Simulation summary

r²SCAN gives Sc2Ga3Si2 in C2/m a plasma frequency of 4.52 eV, a rms Fermi velocity of 6.99 ×10⁵ m/s, a resistivity times mean free path of 17.9 ×10⁻¹⁶ Ω m², a lowest plasma frequency of 4.21 eV, a highest plasma frequency of 4.78 eV and a resistivity times mean free path along best axis of 16.1 ×10⁻¹⁶ Ω m².
r²SCAN+rVV10 predicts that Cs6IBr5 in C2/m has a calculated least direct gap with spin-orbit coupling of 4.35 eV.
r²SCAN+rVV10 predicts that TlPdInCl6 in P312 has an energy above hull of 49 meV/atom, a cohesive energy of 3.05 eV/atom, a density of 4.15 g/cm³ and a formation energy with spin-orbit coupling of -1.103 eV/atom.
r²SCAN predicts that BaMnCuAs2 in I-4m2 has a mean Bader charge (Ba) of 1.35 e, a mean Bader charge (Mn) of 0.85 e, a mean Bader charge (Cu) of 0.12 e and a mean Bader charge (As) of -1.16 e.